compound; symmetry; system; theory; remark; result
reaction Ir(C2H4)2(Cp)* → Ir(C2H4)2* + (Cp)* on Ir(111) precovered with 1.2 (Cp) per nm²; -; 1.61 nm² cell; harmonic transition-state theory on rev-vdW-DF2; "this method missed its lab check on clean surfaces' barriers; DFT didn't follow the whole path; may be too fast, as any rise to the separated fragments isn't counted"; "log10 of the forward rate coefficient in s⁻¹ at 200 °C 3.0; log10 of the forward rate coefficient in s⁻¹ at 300 °C 4.5; log10 of the forward rate coefficient in s⁻¹ at 400 °C 5.6"
AlGa3P4; #215; N interstitial defect, an ordered alloy; hybrid DFT (HSE06); "a lower state may be missing; this method missed its lab check on levels"; free-to-bound emission linewidth at room temperature (hole capture in charge state -1) 0.43 eV
glassy SiO_x at x = 1.75 (Si40O70 structural model); -; one triplet O2 molecule, at one cell's bottleneck, in a ring of 7 Si and 6 O atoms, centred 2.16 Å from the nearest atom of the undisturbed glass, closest contact O to O 2.48 Å; r2SCAN on r2SCAN+rVV10 geometries; "not checked against measurements; the glass is a bond-switching model; the search can miss sites where the gas takes an electron or reacts"; "overall permeation barrier along the optimal minimum-energy path (MEP) through the glass, referenced to the isolated gas species 1.03 eV; activation energy for diffusion, from the most stable site to the top of the easiest path through the glass 1.16 eV"
reaction in water in which H2O2, acting with the H3O⁺ cation, oxidizes the Ga–As bond of Ga(OH)2(H2O)-AsH2 (a molecular model of GaAs); -; 3 further explicit waters, etchant at 1 mol/L, its parts already together, multistep oxidation; ωB97M-V/C-PCM//B3LYP-D4; "this method missed its lab check; probably too high, as this functional overestimates saddles with a long O-O bond; the metal has fewer neighbors than in many solids, so may react far more easily than its film; the metal may hold too few waters; ωB97M-V's barriers on metals are below measured ones"; "Gibbs energy of activation at 25 °C taken as the largest increase from the reactants or any preceding minimum 112.7 kJ mol⁻¹; log₁₀(k_TST/s⁻¹) per bond (25 °C, [preassociated etchant] = 1 M) -7.0"
4H-SiC; P63mc; C on Si's site next to C on Si's site, in its lowest form at each charge; hybrid DFT (HSE06); "the pair may not be bound; not checked against measurements"; "transition level ε(+1/0) measured from the VBM 0.22 eV; pressure dependence of the (+1/0) level above E_V, d(E_T − E_V)/dP -26 meV/GPa; d(E_C − E_T)/dp, +1/0 level 28 meV/GPa"
diamond (carbon); -; substitutional Se impurity, net spin 1 μB at charge +1 and 0 μB at charge 0; HSE06 + one-dimensional multiphonon theory; "from an extrapolated curve; other routes probably dominate; such values missed their lab check badly, and real capture can be far faster"; "electron capture cross section by direct multiphonon emission at room temperature for the defect in charge state +1 2.6e-21 cm²; electron capture cross section by direct multiphonon emission at 150 K for the defect in charge state +1 4.5e-22 cm²; electron capture cross section by direct multiphonon emission at 450 K for the defect in charge state +1 4.5e-20 cm²; electron capture coefficient C_n at room temperature by direct multiphonon capture, initial charge state +1 4.3e-14 cm³/s; thermal activation energy of σ_n near 300 K, electron capture at q = +1 0.13 eV"
gas-phase protolysis MoH2(EtCp)2 + HI → MoH(EtCp)2I + H2; -; -; PW6B95-D3(BJ)//ωB97X-D3(BJ); the same calculation in ωB97M-V missed its lab check on transition metals' reaction enthalpies; enthalpy change of the reaction at 298 K -91.7 kJ mol⁻¹
short-circuited RhAl(001)/wz-Al0.67Sc0.33N(0001)/RhAl(001) heterostructure with each electrode terminated by its Rh plane; -; 8 cation planes thick, ordered alloy with zigzag chains of the rarer cation, CsCl-type RhAl strained to fit the film, abrupt single-domain model, polarized from bottom to top, with one N moved from the film's outermost layer into the electrode at the top interface, one per 83 Å², neutral cell; r2SCAN+rVV10; "not checked against measurements; the electrode is strained by up to 5.3%"; "d(vacancy–nearest Sc) after relaxation 2.29 Å; d(vacancy–nearest Rh) after relaxation 1.64 Å; d(vacancy–nearest Al) after relaxation 1.96 Å; relaxed distance from the displaced N to its nearest Rh neighbor 2.09 Å; relaxed distance from the displaced N to its nearest Al neighbor 1.96 Å"
amorphous gallium-zinc oxide (1:2 Ga:Zn); -; mean spectrum of 8 random O atoms, defect-free, quenched sample 1, 1 eV broadening, energy scale calibrated to ZnO's measured peak; r2SCAN with a full core hole; "such values missed their lab check; a learned potential made the glass"; "E_onset (O K-edge, σ = 0.25 Mb) 532.51 eV; O K-edge XAS centroid (528–548 eV) 538.68 eV; position of the only O K-edge absorption peak 534.7 eV"
BH3 adsorbed on Mo(321) precovered with 3.6 N(CH3)2 per nm²; -; 1.11 nm² cell; r2SCAN+rVV10//rev-vdW-DF2; the same calculation in rev-vdW-DF2 missed its lab check on clean surfaces; "E_ads (negative if bound) -2.93 eV; ΔE_ads relative to the clean surface (positive = weaker adsorption) 0.19 eV"
a shorted capacitor of polar (Pca21) Hf0.5Zr0.5O2 (001) between TaC(110) electrodes; -; 8 cation planes thick, ordered alloy, rock-salt TaC strained to fit the film, abrupt single-domain model, polarization counted from cubic fluorite; r2SCAN+rVV10; the same calculation in HSE06 missed its lab check; "n-type Schottky barrier with polarisation pointing away from the interface 1.99 eV; electron Schottky barrier height with polarization pointing toward the interface 0.78 eV; φ_Bp at the interface where P points from the electrode into the film 2.58 eV; hole injection barrier at the electrode to which the polarization points 3.79 eV"
boron interstitial in the subsurface region of tetragonal WSi2(112) (Si-terminated); -; 1.2 B atoms/nm², most stable site up to 2.15 Å deep; RPBE on rescaled rev-vdW-DF2 geometries; "the same calculation in rev-vdW-DF2 missed its lab check on pure metals; reference state: metastable, as a structure with a displaced host atom lies lower"; energy relative to adsorbed B -0.53 eV
AlH(CH3)2 adsorbed on Al-terminated γ-TiAl(110) precovered with 3.7 CH3CH(CH3)O per nm²; -; 1.37 nm² cell; rev-vdW-DF2; "an adsorbed state may be short-lived; the search may have missed a lower arrangement of the layer"; "net adsorbate charge (Bader partitioning of the electron density) -0.03 e; work function change upon adsorption, ΔΦ 0.37 eV; wavenumber of the stiffest harmonic adsorbate mode 2995 cm-1"
ZrN; Fm-3m; Pd migration by the vacancy mechanism, on N's site, paired with a vacancy of N, rich limits set by the pure elements or spontaneous vacancies, ignoring other compounds; optB86b-vdW on r2SCAN geometries; "the same calculation in r2SCAN missed its lab check; diffusion in real samples may be far faster"; "E_a for diffusion, equilibrium c_v, Zr-rich 3.38 eV; E_a for diffusion, equilibrium c_v, N-rich 6.20 eV"
Ge–Ge bond rupture on H₂O attack in aqueous medium (germanium represented by the cluster GeH2(GeH3)–GeH3); -; no further explicit waters, etchant at 1 mol/L, direct path with no adduct; LC-ωPBE-D3(BJ)/SMD//B3LYP-D4; this method missed its lab check; "ΔG_RC relative to isolated reactants (T = 25 °C) 10.9 kJ mol⁻¹; transition-state Gibbs energy measured from the separated reactants, for formation of the Ge-O bond, breaking of the Ge-Ge bond and transfer of H, 25 °C 218.2 kJ mol⁻¹; free energy of the product complex with respect to the isolated reactants at 25 °C 34.0 kJ mol⁻¹"
gaseous MoO2Cl2(thf); -; name: dichlorodioxo(tetrahydrofuran)molybdenum; ωB97X-D3(BJ); -; "stockholder (Hirshfeld) charge on Mo 0.85 e; partial charge (Hirshfeld) per terminal O on the central Mo -0.31 e; Hirshfeld (stockholder) charge of each Cl atom -0.20 e; Hirshfeld fragment charge, THF 0.16 e"
amorphous indium-gallium oxide (1:2 In:Ga); -; "O atom (neighbours Ga at 1.87 Å (which has 5 O), Ga at 2.10 Å (5 O), In at 2.14 Å (6 O), In at 2.26 Å (5 O); 2.49 Å from the defect) at an O vacancy with one H 2.3 Å away (charge -1; as H on metal; the missing O was bonded to 1 In and 3 Ga; the metals nearest to the vacant site are Ga at 1.6 Å, Ga at 1.7 Å, Ga at 2.3 Å, In at 2.7 Å and Ga at 3.3 Å)"; DFT (r2SCAN); "not checked against measurements; a learned potential made the glass; metals trap two of the electrons, and in HSE06 such forms are almost never as stable as charge +1; without the cell's charged background, about 0.2 eV higher per unit of positive charge; with the core hole its sign may differ"; "O 1s binding energy shift without final-state effects, relative to the O average in the defect-free film -0.73 eV; change in the atom's initial-state O 1s binding energy on introducing the defect -0.60 eV"
bare Ru(0001); -; ordered monolayer of the thiol C6H5F9S (R-SH → RS* + ½ H2, R = 1H,1H,2H,2H-perfluorohexyl), 2.65 molecules per nm², 1 per cell; BEEF-vdW on rev-vdW-DF2 geometries; "this kind of calculation missed its lab check; such changes were mostly too negative"; Φ_coated − Φ_uncoated -0.16 eV
amorphous indium-gallium oxide (1:1 In:Ga); -; "Ga atom (bonded to 4 O; 2.70 Å from the defect) at an O vacancy holding two H (charge 0; as two H on metals; the missing O was bonded to 2 In and 1 Ga; nearest metals Ga at 1.7 Å, In at 2.2 Å, In at 2.2 Å, In at 3.6 Å and Ga at 3.7 Å)"; DFT (r2SCAN); "such values missed their lab check; a learned potential made the glass"; "⁷¹Ga NMR quadrupolar coupling parameter C_Q -18.4 MHz; asymmetry parameter of the nuclear quadrupole interaction 0.85"
bare zinc-blende ZnS(110); -; "surface Zn atom (bonded to 3 S, and to Cl of the adsorbate; 0.3 Å below the adsorbate-free surface's top heavy atom) beside intact adsorbed SiMe3Cl, coverage 0.82 per nm²"; r2SCAN ΔSCF on r2SCAN+rVV10 geometries; its lab check passed, but had no case like this; "Zn 2p3/2 core-level shift with respect to the substrate line 0.06 eV; initial-state contribution to the Zn 2p3/2 core-level shift relative to the substrate peak -0.19 eV; final-state relaxation term in BE(Zn 2p3/2) − BE(substrate Zn 2p3/2) 0.25 eV"
O vacancy with 2 N in place of 2 O beside it near the interface of amorphous HfO2 on monolayer MoS2; -; 1.1 Å into the amorphous HfO2 from interface 1; HISS; "one site in one model; a metastable level in HSE06; involves a charge at which two N have bonded as N2 or its anion; the defect moves or rebonds away from this site; includes a wider rearrangement of the stack; the same calculation in HSE06 missed its lab check"; "+6/+5 transition energy above the valence-band top of single-layer MoS2 1.60 eV; +5/+4 transition energy above the valence-band top of single-layer MoS2 1.52 eV"
bare m-HfO2(001) surface; -; "surface Hf atom (bonded to 6 O and H; 1.0 Å below the adsorbate-free surface's top heavy atom) beside reacted SiHMe3 (split into C3H9Si (on Hf and O) and H (on Hf)), coverage 0.95 per nm²"; PBEsol ΔSCF on r2SCAN+rVV10 geometries; "its lab check passed, but had no case like this; the surface is metastable, as it has a lower form; other products may be lower; less sure for a transition metal in a compound"; Hf 4f7/2 core-level shift with respect to the substrate line -0.24 eV
wurtzite beryllium oxide; #186; B replacing Be, net spin 1 μB at charge 0 and 0 μB at charge -1; HSE06 + one-dimensional multiphonon theory; "one charge is never the lowest (negative U); such values missed their lab check badly, and real capture can be far faster"; "electron capture cross section by direct multiphonon emission at room temperature for the defect in charge state 0 7.2e-15 cm²; electron capture cross section by direct multiphonon emission at 150 K for the defect in charge state 0 1e-14 cm²; electron capture cross section by direct multiphonon emission at 450 K for the defect in charge state 0 5.9e-15 cm²; electron capture coefficient C_n at room temperature by direct multiphonon capture, initial charge state 0 1.1e-07 cm³/s; thermal activation energy of σ_n near 300 K, electron capture at q = 0 -0.01 eV"
Sn (tin); #141; white-tin-type structure, in tension along [100], other stresses relaxed; DFT-PBEsol; "so low a stress is rough, and there may be a later peak; past the peak, where the crystal may have given way"; true stress σ at a tensile strain of 2.8% 0.42 GPa
the reaction cyclo[C(CH2O)CHCHCHCH]* → cyclo[C(CH2)CHCHCHCH]* + O* on Rh(100); -; -; rev-vdW-DF2; this method missed its lab check; forward activation barrier from the adsorbed reactant 0.97 eV
Si(111), with one H on each top Si atom; -; "etch step (*Si)SiBr3 + HBr(g) → *SiH + SiBr4(g) (HBr breaking the last Si-Si back bond; once the site has reacted with 2 HBr), 1.15 nm² cell"; HSE06-D3(BJ)//r2SCAN+rVV10; "not checked against measurements; may include the relief of strain in an etched pit"; "ΔE_rxn with reactants and products at infinite separation -0.96 eV; ΔE_rxn from isolated reactants to adsorbed products (before desorption) -1.56 eV; desorption energy E_des of the volatile product 0.60 eV"
A-type lanthana; -; complex formed by Hf replacing La and F replacing O, charge -1, spin 1/2, on the O site with 6 La at a mean 2.73 Å, about C1 symmetry; hybrid DFT (HSE06); the cell is far too small for this state; "combined contribution of all fluorine atoms to the net spin magnetisation 0.00 electrons; combined contribution of all hafnium atoms to the net spin magnetisation 0.00 electrons; combined contribution of all lanthanum atoms to the net spin magnetisation 0.54 electrons; combined contribution of all oxygen atoms to the net spin magnetisation 0.45 electrons"
HfZrO4 (HZO); #7; complex formed by a H interstitial defect and Y replacing Hf, polar orthorhombic phase, Hf and Zr in alternate (001) planes, charge -1, spin 1/2, about C1 symmetry, nucleus: Zr with 7 O at 2.10 to 2.30 Å and 1 H at 2.57 Å, with the most spin; hybrid DFT (HSE06); "hardly checked against measurements for such a metal; this charge is never the stable one; much of the isotropic part may be the PAW potential's error; the isotropic part is numerically unsure by about 3 MHz; the orbital term is left out, and may be large; the isotropic part lacks core polarization"; a_iso(⁹¹Zr) 31.5 MHz
amorphous In-Ga oxide (In:Ga = 1:5); -; "Ga atom (bonded to 5 O; 3.60 Å from the defect) at an O vacancy holding one H (charge -1; as H on metal; the missing O was bonded to 3 Ga; nearest metals Ga at 1.6 Å, Ga at 1.8 Å, Ga at 2.5 Å, Ga at 3.4 Å and Ga at 3.6 Å)"; LAK on r2SCAN geometries; "such values missed their lab check; a learned potential made the glass; metals trap two of the electrons, and in HSE06 such forms are almost never as stable as charge +1"; ⁷¹Ga NMR quadrupolar coupling parameter C_Q -16.6 MHz
C on O's site near the interface of amorphous SiO2 on amorphous InGaZnO4 (model 2); -; 1.9 Å into the amorphous InGaZnO4 from interface 1; TASK; "one site in one model; shallow levels aren't counted; includes a wider rearrangement of the stack"; q for E_VBM ≤ E_F ≤ E_CBM in a-InGaZnO4 6 e
amorphous SiO2 with free surface OH in reconstructed form, with HF added at 5.5 per nm²; -; recoil ejection of OSiF2(OH) from the surface, kick along the outward normal to the group OSiF2(OH) as a whole, which has 1 O-Si bond to the surface and whose O lies 2.54 Å below the highest atom, 1.45 nm² cell at 0 K; r2SCAN molecular dynamics; "not checked against measurements; a learned potential made the glass"; "estimated residual outward kinetic energy of OSiF2(OH) after escape, for a recoil energy of 14.4 eV 0.35 eV; estimated residual outward kinetic energy of OSiF2(OH) after escape, for a recoil energy of 17.06 eV 5.14 eV"
gaseous NiF2; -; name: nickel difluoride; G0W0@ωB97X-D3(BJ)//ωB97X-D3(BJ); not checked against measurements; "electron binding energy of occupied level 13, numbered downward from the highest with degenerate levels taken together 35.9 eV; electron binding energy of occupied level 14, numbered downward from the highest with degenerate levels taken together 36.4 eV"